Calculated properties

At the DFT-r2SCAN level, rhombohedral Al5P3As2 in R3m (-1.2% isotropic strain within the (0001) plane) shows an atomic volume of 21 Å³/atom. At the MACE-MPA-0 (machine-learned potential) level, tetragonal HfIrRhIn in I-4m2 shows an E_form of -0.7 eV per atom. According to DFT-HSE06, α-MgH2 (external pressure of 4.5 GPa) has a theoretical min. direct gap of 6.088 eV. At the MS-B86bl level, tetragonal TaPd in P4/nmm (uniaxial strain ∥ [100]: +1.6%) shows an atomic volume of 16 Å³/atom. According to DFT-PBEsol, tetragonal NaLiIn2Te4 in I-4 (applied [001]–[100] shear of +4.5%) has a theoretical band gap E_g of 1.3 eV. According to r2SCAN+rVV10, monoclinic AgSn2Bi3 in Cc has an E_form of 0.2 eV per atom. According to DFT-r2SCAN, MgY3N in Pm-3m (+1.5% biaxial strain in the (001) plane) (remark: doubtful: the average over energy may be far from the value at the Fermi level itself, and can even change the other way) has a density of states N(E) averaged over approximately E_F ± 0.2 eV of 0.927 states/eV per atom. According to SCAN, rhombohedral MgScS2 in R-3m has a density of states N(E) averaged over approximately E_F ± 0.2 eV of 0.421 states/eV per atom and an average band velocity magnitude at E_F of 4.645 10⁵ m/s.